DFT results

crystal & space group & case & functional & result \\
\hline
(001) orthorhombic Ba1 In2 Rh1 surface & Cmcm, No. 63 & 4.0 Å thick film & r²SCAN & mean distance to the nearest neighbour 2.784 Å; distance between the film's outermost nuclei 2.957 Å; shortest distance between two atoms 2.734 Å \\
(110) tetragonal Au1 Ca5 Pd4 surface & P4/mmm, No. 123 & 9.9 Å thick film & r²SCAN & mean distance to the nearest neighbour 2.911 Å; distance between the film's outermost nuclei 7.694 Å; shortest distance between two atoms 2.851 Å \\
(100) tetragonal Rb1 Sb1 Sr1 surface & P4/nmm, No. 129 & 14.0 Å thick film & HSE & mean distance to the nearest neighbour 3.370 Å; distance between the film's outermost nuclei 11.43 Å; shortest distance between two atoms 3.175 Å \\
CoNiCuAl2 & P3m1 & (11-20) surface, 3.9 Å film & r²SCAN & mean distance to the nearest neighbour 2.357 Å; distance between the film's outermost nuclei 2.179 Å; shortest distance between two atoms 2.341 Å \\
(001) cubic Au12 Ge1 surface & Im-3, No. 204 & 3.8 Å thick film & r²SCAN & mean distance to the nearest neighbour 2.760 Å; distance between the film's outermost nuclei 2.776 Å; shortest distance between two atoms 2.721 Å \\
Ni3Fe & P63/mmc & (0001) surface, 8.0 Å film & r²SCAN & mean distance to the nearest neighbour 2.447 Å; distance between the film's outermost nuclei 6.006 Å; shortest distance between two atoms 2.445 Å \\
(100) tetragonal In1 La1 O1 Se2 surface & P4/nmm, No. 129 & 8.2 Å thick film & HSE & mean distance to the nearest neighbour 2.428 Å; distance between the film's outermost nuclei 7.526 Å; shortest distance between two atoms 2.214 Å \\
(001) orthorhombic Ag4 Zr1 surface & Immm, No. 71 & 21.8 Å thick film & r²SCAN & mean distance to the nearest neighbour 2.874 Å; distance between the film's outermost nuclei 20.48 Å; shortest distance between two atoms 2.848 Å \\
W & Pm-3n & (110) surface, 11.6 Å film & r²SCAN & mean distance to the nearest neighbour 2.567 Å; distance between the film's outermost nuclei 10.28 Å; shortest distance between two atoms 2.511 Å \\
Au1 Nb2 & - & thin (100)-oriented layer, thickness of about 8 Å, with substitution of the outermost Nb by W & GGA-PBEsol & mean distance to the nearest neighbour 2.695 Å; height between the outermost atoms 6.992 Å; distance from a replaced site to the nearest atom of the rest of the film 2.553 Å \\
monoclinic Mo2 S2 Se1 Te1 & Cm, No. 8 & 2D sheet, 2-layer stack & HSE06+D3 & mean distance to the nearest neighbour 2.452 Å; height between the outermost atoms 10.32 Å; mean spacing of the layers 6.734 Å \\
BeZn3SeTe3 & Cm & (010) surface, 4.1 Å film & HSE & mean distance to the nearest neighbour 2.376 Å; distance between the film's outermost nuclei 3.530 Å; shortest distance between two atoms 2.152 Å \\
Rh3Ni & I4/mmm & (100) surface, 3.7 Å film & GGA-PBEsol & mean distance to the nearest neighbour 2.491 Å; distance between the film's outermost nuclei 1.765 Å; shortest distance between two atoms 2.486 Å \\
(100) orthorhombic Al1 Sr6 Zn5 surface & Cmmm, No. 65 & 8.1 Å thick film & r²SCAN & mean distance to the nearest neighbour 3.281 Å; distance between the film's outermost nuclei 5.553 Å; shortest distance between two atoms 3.185 Å \\
Ge2 Nb1 Sc2 Ta1 & - & thin (001)-oriented layer, thickness of about 15 Å, with substitution of the outermost Sc by Hf & GGA-PBEsol & mean distance to the nearest neighbour 2.762 Å; height between the outermost atoms 12.06 Å; distance from a replaced site to the nearest atom of the rest of the film 2.760 Å \\
(001) inverse trirutile WV$_{2}$O$_{6}$ surface & - & 8.6 Å thick film & GGA-PBEsol & mean distance to the nearest neighbour 1.871 Å; distance between the film's outermost nuclei 7.154 Å; shortest distance between two atoms 1.822 Å \\